initially bare Al(100), then modified (added Cl: 3.1 per nm²), recoil ejection of AlCl from the surface, kick along the outward normal to the group fragment of 1 Al and 1 Cl as a whole with ligands that it shared with its neighbours, which has 6 Al-Al and 1 Cl-Al bonds to the surface and whose Al lies 3.98 Å below the highest atom, 1.27 nm² cell at 0 K, one trajectory after a recoil of 4.351 eV by r²SCAN molecular dynamics => magnetic moment within the fragment of 1 Al and 1 Cl's atomic spheres (at 15.17 fs) 0.00 μB, magnetic moment within the fragment of 1 Al and 1 Cl's atomic spheres (at 31.4 fs) 0.00 μB, magnetic moment within the fragment of 1 Al and 1 Cl's atomic spheres (at 49.19 fs) 0.00 μB, magnetic moment within the fragment of 1 Al and 1 Cl's atomic spheres (at 67.57 fs) 0.00 μB, magnetic moment within the fragment of 1 Al and 1 Cl's atomic spheres (at 93.01 fs) 0.00 μB, magnetic moment within the fragment of 1 Al and 1 Cl's atomic spheres (at 120.28 fs) 0.00 μB